amorphous InGaZnO4 of low density (4.75 g/cm³), O atom (bonded to 1 In and 2 Zn; 2.90 Å from the defect) at an O vacancy holding one H (charge -1; as H on metal; the missing O was bonded to 1 Ga and 3 Zn; nearest metals Ga at 1.7 Å, Zn at 1.8 Å, Zn at 2.1 Å, Ga at 3.7 Å and In at 3.7 Å) by LAK on r²SCAN geometries (remark: such values missed their lab check; a learned potential made the glass; it may ionize in a larger cell; metals trap two of the electrons, and in HSE06 such forms are almost never as stable as charge +1) → ¹⁷O NMR quadrupolar coupling parameter C_Q 4.41 MHz